First-principles data

| compound | space group | functional | result |
|---|---|---|---|
| strontium gold nitride Sr4AuN2 | Cmcm, #63 | r2SCAN+rVV10 | volume per atom 24 Å³ per atom |
| At3Cl2 | P1 | r2SCAN+rVV10 | mean atoms-in-molecules (AIM) charge on At 0.32 e; mean atoms-in-molecules (AIM) charge on Cl -0.48 e |
| Mg2Hf3Zn2 intermetallic | Cmmm, #65 | DFT (r2SCAN) | small-sphere absorption in water over the 400–700 nm range 13 μm²/μm³; small-sphere absorption in water over the 700–1350 nm range 3.5 μm²/μm³ |
| C9H18Cl4N3O2P3 | P-1, #2 | DFT (r2SCAN) | r2SCAN band gap before spin-orbit correction 4.82 eV |
| V2CoGe | P21/m | DFT (r2SCAN) | formation energy -0.3 eV per atom |
| YMg2Ag3 intermetallic | P4/mmm, #123 | DFT (r2SCAN) | plasma frequency 6.22 eV; RMS Fermi velocity 8.47 ×10⁵ m/s; ρλ 11.5 ×10⁻¹⁶ Ω m²; lowest free-carrier plasma energy 5.74 eV; largest principal plasma frequency 6.44 eV; ρλ along the most favorable axis 10.6 ×10⁻¹⁶ Ω m² |
| strontium zirconium iridium oxide Sr2ZrIrO6 | I4/m, #87 | hybrid DFT (HSE06) | largest unsigned sphere-projected magnetic moment among iridium sites 0.51 μB |
| SrIrAlSi2 | I-4m2 | DFT (r2SCAN) | ρλ product along the least favorable axis 42.0 ×10⁻¹⁶ Ω m² |